Task: estimate the RPBE//r²SCAN+rVV10 result for the reaction Sc* + 3 F* + N2H4(g) → Sc vacancy + ScF3(N2H4)(g) at a top Sc atom (originally bonded to 5 F) on 5-coordinated surface site of ScF3 (100) (A = 1.62 nm² per surface cell) (remark: not checked against measurements; includes a rearrangement of the surface; the vacancy's form may be peculiar to r2SCAN+rVV10).
Answer: energy change of the overall reaction per etched atom 3.45 eV

Task: estimate the r²SCAN+rVV10 result for the reaction Y* + 3 F* + 2 HNMe2(g) → Y vacancy + YF(NMe2)2(g) + 2 HF(g) at a top Y atom (originally bonded to 3 O and 3 F) on fluorinated bixbyite Y2O3(111), with 3.1 F per nm² (1.94 nm² cell) (remark: this method missed its lab check on which materials etch).
Answer: energy change of the overall reaction per etched atom 11.60 eV

Q: What does ωB97M-V//r²SCAN+rVV10 give for the reaction Zr* + 4 F* + 2 PEt3(g) → ZrF4(PEt3)2(g) at the added Zr atom (originally bonded to 6 F) on β-ZrF4(100) with one added ZrF4 unit (1.54 nm² cell) (remark: not checked against measurements)?
A: The energy change of the overall reaction per etched atom is 0.25 eV.

Task: estimate the rev-vdW-DF2//r²SCAN+rVV10 result for the reaction Al* + 3 F* + CF3COOH(g) → Al vacancy + AlF2(CF3COO)(g) + HF(g) at a top Al atom (originally bonded to 5 F) on α-AlF3(01-12) (CN = 5 site) (A = 1.92 nm² per surface cell) (remark: r2SCAN+rVV10 missed its lab check on which materials etch).
Answer: energy change of the overall reaction per etched atom 4.60 eV

Q: What does HSE06-D3(BJ)//r²SCAN+rVV10 give for the etch reaction SnF4(s) + 3 Htfac(g) → SnF(tfac)3(g) + 3 HF(g) (tfac = trifluoroacetylacetonate) of SnF4(s) in I4/mmm (remark: only r2SCAN+rVV10 has a lab check's verdict)?
A: The energy change of the overall reaction per etched atom is 1.48 eV.

Task: estimate the rev-vdW-DF2//r²SCAN+rVV10 result for the reaction Hf* + 4 F* + Sn(acac)2(g) → Hf vacancy + HfF3(acac)(g) + SnF(acac)(g) at a top Hf atom (originally bonded to 6 F; already out on the surface, 6.3 Å from its lattice site) on fluorinated monoclinic HfO2(-111) surface at a F coverage of 18.3 nm⁻² (1.31 nm² supercell with the surface rebuilt) (remark: r2SCAN+rVV10 missed its lab check on which materials etch; the surface has many rebuilt forms, and lower ones may exist; the surface is metastable, as it has a lower form).
Answer: energy change of the overall reaction per etched atom 1.58 eV

Q: What does HSE06-D3(BJ)//r²SCAN+rVV10 give for the reaction Ni* + 2 F* + 2 Zn(C2H5)2(g) → Ni vacancy + Ni(C2H5)2(g) + 2 ZnF(C2H5)(g) at a top Ni atom (originally bonded to 5 F) on NiF2 (110) (A = 1.20 nm² per surface cell) (remark: r2SCAN+rVV10 missed its lab check on which materials etch)?
A: The energy change of the overall reaction per etched atom is 4.90 eV.

Task: estimate the ωB97M-V//r²SCAN+rVV10 result for the etch reaction CuBr(s) + 2 pyridine(g) → CuBr(py)2(g) (py = pyridine) of CuBr(s) in F-43m (remark: only r2SCAN+rVV10 has a lab check's verdict).
Answer: energy change of the overall reaction per etched atom 0.15 eV

Q: What does HSE06-D3(BJ)//r²SCAN+rVV10 give for the reaction Zr* + 4 F* + 3 H2(g) → Zr vacancy + ZrH3F(g) + 3 HF(g) at a top Zr atom (originally bonded to 6 F) on β-ZrF4(-111) surface (A = 1.80 nm² per surface cell) (remark: r2SCAN+rVV10 missed its lab check on which materials etch)?
A: The energy change of the overall reaction per etched atom is 8.97 eV.

Q: What does ωB97M-V//r²SCAN+rVV10 give for the reaction Ga* + 3 F* + H2(g) → Ga vacancy + GaHF2(g) + HF(g) at a top Ga atom (originally bonded to 5 F) on 5-coordinated surface site of GaF3 (01-12) (A = 2.01 nm² per surface cell) (remark: r2SCAN+rVV10 missed its lab check on which materials etch)?
A: The energy change of the overall reaction per etched atom is 4.76 eV.

Task: estimate the rev-vdW-DF2//r²SCAN+rVV10 result for the reaction Cd* + 2 F* + Ga(NMe2)3(g) → Cd vacancy + CdF(NMe2)(g) + GaF(NMe2)2(g) at a top Cd atom (originally bonded to 7 F) on CdF2 (111) (A = 1.50 nm² per surface cell) (remark: r2SCAN+rVV10 missed its lab check on which materials etch).
Answer: energy change of the overall reaction per etched atom 3.60 eV

Q: What does ωB97M-V//r²SCAN+rVV10 give for the reaction La* + 3 Cl* + 2 Htfac(g) → La vacancy + LaCl(tfac)2(g) + 2 HCl(g) (tfac = trifluoroacetylacetonate) at a top La atom (originally bonded to 8 Cl) on LaCl3 (10-10) (A = 1.96 nm² per surface cell) (remark: r2SCAN+rVV10 missed its lab check on which materials etch)?
A: The energy change of the overall reaction per etched atom is 4.33 eV.